{"formula": "tetragonal Ga₃AsSb₂", "sg": "I-4m2", "case": "(100) facet, film thickness 10.6 Å", "xc": "GGA-PBE", "ionization potential [eV]": 4.52}